{"compound": "Si(100)-(2×1):F with one F on each dimer atom", "system": "etch step (*Si)SiF3 + Br(g) → *Si• + SiBrF3(g) (Br• breaking the last Si-Si back bond; once the site has reacted with 2 F2), surface area of 1.18 nm² per cell", "method": "HSE06-D3(BJ)//r2SCAN+rVV10 with a ωB97M-V cluster correction", "remark": "r2SCAN+rVV10 missed its lab check on barriers; a barrierless path may exist; its electronic state is in doubt; semilocal DFT tends to lower or remove radicals' barriers", "intrinsic activation energy (relative to the adsorbed reactant) [eV]": 0.61}
{"compound": "Ge(111) with a single hydrogen atom chemisorbed on each first-layer germanium atom", "system": "etch step (*Ge)SiBr3 + HF(g) + H2O(g) → *GeH + H2O(g) + SiBr3F(g) (HF breaking the last Si-Ge back bond, with H2O as the proton's relay), simulation cell of 1.25 nm²", "method": "r2SCAN+rVV10", "remark": "this method missed its lab check on barriers; a higher saddle may lie on the way; the saddle covers only a later part of the step", "energy barrier from the adsorbed reactants to the transition state [eV]": 1.65, "ΔETS vs. isolated reactants [eV]": 0.81}
{"compound": "OH-terminated SiO2(101) (α-cristobalite, single silanols, 4.9 OH nm⁻²)", "system": "etch step (*O)SiF2(CH3) + HF(g) + NH3(g) → *OH + NH3(g) + SiF3(CH3)(g) (HF breaking the last Si-O back bond, with NH3 as the proton's relay), simulation cell of 1.63 nm²", "method": "HSE06-D3(BJ)//r2SCAN+rVV10", "remark": "r2SCAN+rVV10 missed its lab check on barriers; a barrierless path may exist; a higher saddle may lie on the way; a proton is already shared or passed in the adsorbed state; the saddle covers only a later part of the step", "energy barrier from the adsorbed reactants to the transition state [eV]": 0.82, "largest forward energy span between any two states of the reaction profile, including desorption [eV]": 1.80}
{"compound": "TiN(111) with a full monolayer of NH in the next-layer N positions", "system": "reaction N-H* + Zr(NMe2)4 → N-Zr(NMe2)3* + HNMe2 (first ligand exchange), A = 0.93 nm² per surface cell", "method": "r2SCAN+rVV10", "remark": "this method missed its lab check on barriers; a higher saddle may lie on the way; crowded by its periodic images", "activation barrier from the adsorbed state [eV]": 0.45, "energy of the transition state above the separated reactants [eV]": -0.53, "reverse activation energy from the adsorbed products [eV]": 0.71, "maximum uphill energy along the full pathway through desorption, from any state to any later one [eV]": 0.45}
{"compound": "bare Cu(110) surface", "system": "reaction NH3 → NH2* + H* (dissociative adsorption), A = 1.08 nm² per surface cell", "method": "r2SCAN+rVV10", "remark": "this method missed its lab check on barriers", "activation barrier from the adsorbed state [eV]": 1.42, "energy of the transition state above the separated reactants [eV]": 0.40, "reverse barrier [eV]": 1.16}
{"compound": "bare W(110)", "system": "reaction F* + SiF3* → SiF4 (ligand's removal by a reducing agent's fragment; following SiF4 → SiF3* + F*; the grafted Si is bonded to three W of the surface), 1.13 nm² cell", "method": "RPBE//r2SCAN+rVV10", "remark": "not checked against measurements; the saddle covers only part of the step", "Ea [eV]": 0.64, "backward barrier from an intermediate [eV]": 0.60}
{"compound": "3C-SiC(001)-2×1, otherwise covered with H", "system": "reaction PH2* → PH* + H* (decomposition of an adsorbed fragment; the group's H moves to a surface Si atom that is bonded to its site) at the two atoms of one dimer (Si-PH2 and bare Si), A = 1.52 nm² per surface cell", "method": "ωB97M-V//r2SCAN+rVV10", "remark": "r2SCAN+rVV10 missed its lab check on barriers; the reference surface relaxed to a lower form", "Ea [eV]": 1.24, "reverse barrier [eV]": 1.56}
{"compound": "glassy HfF4", "system": "ligand transfer F* + SnCl4 → Cl* + SnFCl3, which hands Cl to a top Hf atom (originally bonded to 6 F), surface area of 1.39 nm² per cell", "method": "r2SCAN+rVV10", "remark": "this method missed its lab check on barriers; a higher saddle may lie on the way; a lower path may exist; one site of one small amorphous model", "intrinsic activation energy (relative to the adsorbed reactant) [eV]": 0.36, "ΔETS (relative to the separated reactants) [eV]": -0.51, "reverse activation energy from the adsorbed products [eV]": 0.00, "effective activation energy Ea,eff (largest uphill climb from any state to a later one, desorption included) [eV]": 1.38}
{"compound": "GaN(0001) surface with spectator H adatoms away from the reaction site", "system": "reaction N2H4(g) + Cl* → N2H3* + HCl(g) (exchange with a surface group; the molecule's H atom bonds to the surface group's Cl atom, and the rest of the molecule stays on the surface) at a surface Ga atom, three out of four top-layer atoms carry H, as does an Ga next to the site, 1.05 nm² simulation cell", "method": "rev-vdW-DF2//r2SCAN+rVV10", "remark": "not checked against measurements; the barrier may be largely the molecule's release from another site; the products lie above the transition state; the saddle covers only part of the step", "activation barrier from the adsorbed state [eV]": 0.30, "energy of the transition state above the separated reactants [eV]": -1.63, "maximum uphill energy along the full pathway through desorption, from any state to any later one [eV]": 2.12}
{"compound": "SnO2 glass", "system": "reaction Sn-O + H2O → Sn-OH + H-O of one molecule with one Sn-O bond, for the bond with the lowest-energy transition state found", "method": "r2SCAN+rVV10", "remark": "barely checked against measurements; a learned potential made the glass; probably about 0.2 eV too low, to judge by coupled cluster on molecules; the search is unsure in glasses with a metal; the molecule may have easier ways to react; the attacked bond doesn't fully break", "ETS − E(lowest state of the molecule beside the bond) [eV]": 0.03}
{"compound": "bare α-Al2O3(0001)", "system": "reaction SiH(NMe2)3 → SiH(NMe2)2* + NMe2* (dissociative adsorption), in-plane supercell area of 1.37 nm²", "method": "RPBE//r2SCAN+rVV10", "remark": "r2SCAN+rVV10 missed its lab check on barriers", "Ea (from the adsorbed state) [eV]": 0.59, "ΔETS (vs. separated reactants) [eV]": 0.32}
{"compound": "hydroxylated β-Ga2O3(010), with 5.8 terminal OH and 5.8 bridging OH per nm²", "system": "etch step *Ga + *OH + HF(g) + NH3(g) → *Ga-F + H2O(g) + NH3(g) (HF turning OH into H2O, with NH3 as the proton's relay), 1.37 nm² cell", "method": "HSE06-D3(BJ)//r2SCAN+rVV10", "remark": "not checked against measurements; a barrierless path may exist; a better way to the gas may need less; a higher saddle may lie on the way; no saddle was found", "forward barrier from the starting geometry of the path [eV]": 2.10, "largest forward energy span between any two states of the reaction profile, including desorption [eV]": 2.10}
{"compound": "ZrSiO4 glass", "system": "reaction Zr-O + NH3 → Zr-NH2 + H-O of one molecule with one Zr-O bond, for the bond with the lowest-energy transition state found", "method": "PBE0-D3(BJ) on r2SCAN+rVV10 geometries", "remark": "barely checked against measurements; a learned potential made the glass; probably about 0.2 eV too low, to judge by coupled cluster on molecules; the search is unsure in glasses with a metal; the attacked bond doesn't fully break", "ETS − E(lowest state of the molecule beside the bond) [eV]": 0.79}
{"compound": "bare Pt(111)", "system": "reaction B2H6 → H* + B2H5* (dissociative adsorption), 1.07 nm² cell", "method": "r2SCAN+rVV10", "remark": "this method missed its lab check on barriers; no saddle was found", "forward barrier from the beginning of the reaction path [eV]": 0.00}
{"compound": "AlN(0001) surface with spectator H adatoms away from the reaction site", "system": "reaction Ga(C2H5)3(g) + NH2* → NH(Ga(C2H5)2)* + C2H6(g) (exchange with a surface group; the two bonds swap partners) at a surface Al atom, three out of four top-layer atoms carry H, as does an Al next to the site, 1.00 nm² simulation cell", "method": "ωB97M-V//r2SCAN+rVV10", "remark": "not checked against measurements; a higher saddle may lie on the way; a lower path may exist; the saddle covers only a later part of the step; the saddle may be that of another motion; the surface rearranged as it relaxed", "activation energy from an intermediate [eV]": 1.51, "energy of the transition state above the separated reactants [eV]": -1.13, "maximum uphill energy along the full pathway through desorption, from any state to any later one [eV]": 1.74}
{"compound": "β-Si3N4(0001) with a mixed termination of 6.0 NH2 nm⁻² and 6.0 NH nm⁻²", "system": "etch step (*N)2(*NH)Si(CH3) + HF(g) + H2O(g) → (*N)2(*NH)SiF + CH4(g) + H2O(g) (HF replacing CH3, with H2O as the proton's relay), simulation cell of 1.50 nm²", "method": "HSE06-D3(BJ)//r2SCAN+rVV10", "remark": "r2SCAN+rVV10 missed its lab check on barriers; a proton is already shared or passed in the adsorbed state", "energy barrier from the adsorbed reactants to the transition state [eV]": 2.18}
{"compound": "bare Nb(110)", "system": "reaction NH3 → NH2* + H* (dissociative adsorption), 1.23 nm² cell", "method": "r2SCAN+rVV10", "remark": "this method missed its lab check on barriers", "activation barrier from the adsorbed state [eV]": 0.56, "energy of the transition state above the separated reactants [eV]": -0.54, "reverse barrier [eV]": 2.04}
{"compound": "bare Si0.5Ge0.5(100), with buckled dimers (p(2×2))", "system": "etch step (*Ge)2(*SiF)GeF → (*Ge)2GeF2 + *Si (F moving from its neighbour; once the site has reacted with 1 F2), 1.22 nm² cell", "method": "rev-vdW-DF2//r2SCAN+rVV10", "remark": "r2SCAN+rVV10 missed its lab check on barriers; one random arrangement of the alloy", "Ea [eV]": 2.19, "reverse barrier [eV]": 0.06}
{"compound": "bare InP(110)", "system": "reaction TiCl4 → TiCl3* + Cl* (dissociative adsorption), 1.47 nm² cell", "method": "RPBE//r2SCAN+rVV10", "remark": "r2SCAN+rVV10 missed its lab check on barriers", "activation barrier from the adsorbed state [eV]": 0.04, "energy of the transition state above the separated reactants [eV]": 0.21, "reverse barrier [eV]": 0.15, "overall energy barrier (largest rise from any state to a later one) [eV]": 0.21}
{"compound": "SrTiO3 glass", "system": "reaction Sr-O + NH3 → Sr-NH2 + H-O of one molecule with one Sr-O bond, for the bond with the lowest-energy transition state found", "method": "PBE0-D3(BJ) on r2SCAN+rVV10 geometries", "remark": "barely checked against measurements; a learned potential made the glass; probably about 0.2 eV too low, to judge by coupled cluster on molecules; the search is unsure in glasses with a metal; the attacked bond doesn't fully break", "ETS − E(lowest state of the molecule beside the bond) [eV]": 0.53}
{"compound": "amorphous La2Si2O7", "system": "reaction La-O + H2 → La-H + H-O of one molecule with one La-O bond, at one 2.53 Å bond picked as typical, with the attacked La bonded to 8 O, and the leaving O to 4 La at angles of 93°, 103° and 111° to the bond", "method": "r2SCAN on r2SCAN+rVV10 geometries", "remark": "barely checked against measurements; a learned potential made the glass; other bonds change too; probably about 0.2 eV too low, to judge by coupled cluster on molecules; the search is unsure in glasses with a metal", "ETS − E(lowest state of the molecule beside the bond) [eV]": 1.58}
{"compound": "(100) ScF3 at the fivefold site", "system": "ligand transfer F* + Ga(CH3)3 → CH3* + GaF(CH3)2, which hands CH3 to a top Sc atom (originally bonded to 5 F), surface area of 1.62 nm² per cell", "method": "RPBE//r2SCAN+rVV10", "remark": "r2SCAN+rVV10 missed its lab check on barriers; a lower path may exist", "intrinsic activation energy (relative to the adsorbed reactant) [eV]": 1.29, "ΔETS (relative to the separated reactants) [eV]": 1.34, "reverse activation energy from the adsorbed products [eV]": 0.24, "effective activation energy Ea,eff (largest uphill climb from any state to a later one, desorption included) [eV]": 1.59}
{"compound": "amorphous InGaZnO4", "system": "reaction In-O + H2S → In-SH + H-O of one molecule with one In-O bond, at one 2.12 Å bond picked as typical, with the attacked In bonded to 5 O, and the leaving O to 4 In at angles of 90°, 99° and 117° to the bond", "method": "PBE0-D3(BJ) on r2SCAN+rVV10 geometries", "remark": "barely checked against measurements; a learned potential made the glass; other bonds change too; probably about 0.2 eV too low, to judge by coupled cluster on molecules; the search is unsure in glasses with a metal; includes the molecule's move from another atom, where it may react more easily; the attacked bond doesn't fully break", "ETS − E(lowest state of the molecule beside the bond) [eV]": 0.58}
{"compound": "bare wurtzite ZnO(10-10)", "system": "etch step *OH + *OH → *O + H2O(g) (H2O forming from OH and a neighbouring OH; once the site has reacted with 2 HBr), 1.34 nm² cell", "method": "rev-vdW-DF2//r2SCAN+rVV10", "remark": "not checked against measurements; the initial surface may have a lower form", "Ea [eV]": 1.89, "reverse activation energy relative to the adsorbed products [eV]": 0.76}